DFT results

When subsurface interstitial H under the Ni-terminated δ-Ni2Si(100) surface (axes b < a < c, the most weakly bound atom of an adsorbed layer of 9.6 H atoms/nm² (5 per cell), with the others left on the surface, most stable site 2.15 to 4.3 Å deep) is calculated with BEEF-vdW on rescaled rev-vdW-DF2 geometries (remark: the same calculation in rev-vdW-DF2 missed its lab check on pure metals; reference state: metastable, as a structure with two adatoms bonded lies lower), the relative energy (on-surface hydrogen taken as zero) is 1.09 eV.